Formula & Case & Method & Remark & Bader atomic charge q(Ru) in the electronic ground state [e] & Bader charge of Ru with the core hole (hole charge included) [e] \\
\hline
bare Ru(0001) & surface Ru atom (bonded to 9 Ru, and to Al of the adsorbate; level with the adsorbate-free surface's top heavy atom; one of 2 alike) beside reacted AlHMe2 (split into CH4Al (on Ru) and CH3 (on Ru)), coverage 0.99 per nm² & r²SCAN on r²SCAN+rVV10 geometries & other products may be lower & -0.39 & -0.60 \\
bare (110) face of RuAl & surface Ru atom (bonded to 6 Al and 4 Ru, and to N of the adsorbate; 0.3 Å above the adsorbate-free surface's top heavy atom) beside intact adsorbed NO, surface coverage 1.00 nm⁻² & r²SCAN on r²SCAN+rVV10 geometries & at best metastable, as a reacted form is lower & -1.12 & -1.10 \\